formula & system & theory & remark & molybdenum 3d5/2 electron binding energy below the Fermi level after calibration against a single experimental peak [eV] & E$_{B}$(Mo 3d5/2) − E$_{B}$(substrate Mo 3d5/2) [eV] \\
\hline
Mo(110), with half a layer of O in threefold hollows (2×1) & surface Mo atom (bonded to 2 O and 10 Mo, and to O of the adsorbate; 1.1 Å below the adsorbate-free surface's top heavy atom) beside reacted CF3COOH (split into C2F3O2 (on Mo) and H (on Mo)), coverage 0.89 per nm² & PBEsol ΔSCF on r2SCAN+rVV10 geometries & its lab check passed, but had no case like this; other products may be lower & 228.30 & 0.41 \\